Computed values

## dissociation of adsorbed CH3OH to adsorbed CH3 and OH on the Ru(10-15) surface with C2H5 preadsorbed at a coverage of 5.9 nm⁻², surface cell area 1.35 nm²
harmonic transition-state theory on rev-vdW-DF2 results
remark: this method missed its lab check on clean surfaces' barriers; the layer rearranges into a higher form than its reference, and a lower one may exist; the layer rearranges into a lower form than its reference; the layer has a lower arrangement that the search missed; the search may have missed a lower arrangement of the layer
log₁₀(k_−1/s⁻¹), reverse step, per site with θ = 1 for each reacting adsorbate, T = 300 °C: -3.1

## reaction RhCp(CO)2* → Rh(cyclo[CCHCHCHCH])(CO)2* + H* on Rh(211)
harmonic transition-state theory on optB88-vdW//rev-vdW-DF2 results
remark: the same calculation in rev-vdW-DF2 missed its lab check on barriers; an adsorbate's ring lies on the surface, and has nearly left its metal; the barrier may be too low, as DFT didn't follow the whole path; it probably has a faster way to split
log₁₀(k_−1/s⁻¹), reverse step, per site with θ = 1 for each reacting adsorbate, T = 300 °C: 8.8

## surface reaction SiH3Cl* → SiH3* + Cl* on NiSi (111), Ni/Si-terminated, carrying 1.9 EtCp per nm² beforehand, surface cell area 1.54 nm²
harmonic transition-state theory on optB88-vdW//rev-vdW-DF2 results
remark: the same calculation in rev-vdW-DF2 missed its lab check on clean surfaces' barriers
log₁₀(k_−1/s⁻¹), reverse step, per site with θ = 1 for each reacting adsorbate, T = 300 °C: -1.7
log₁₀ of the reaction probability per gas-surface collision at 300 °C, without blocking by the layer: -1.5

## reaction Ir(MeCp)(cod)* → Ir(cyclo[CH2CH2CHCHCH2CHCHCH])(MeCp)* + H* on Ir(100), cod: 1,5-cyclooctadiene
harmonic transition-state theory on RPBE//rev-vdW-DF2 results
remark: an adsorbate's ring lies on the surface, and has nearly left its metal; close to its periodic image, so may depend on the cell's size
log₁₀(k_−1/s⁻¹), reverse step, per site with θ = 1 for each reacting adsorbate, T = 300 °C: -6.0